With rev-vdW-DF2, we obtain for Se-site In in free-standing 2H-MoSe₂ single layer a thermodynamically stable charge state with the Fermi level at mid-gap of 0.00 e.
With r²SCAN+rVV10, we obtain for Co on Mo's site beside a vacancy of S in free-standing monolayer 2H-MoS2 a thermodynamically stable charge state with the Fermi level at mid-gap of 0.00 e.
With r²SCAN+rVV10, we obtain for N_Se–V_Se complex with both defects in the same Se plane of free-standing monolayer 2H-WSe₂ a thermodynamically stable charge state with the Fermi level at mid-gap of -1 e.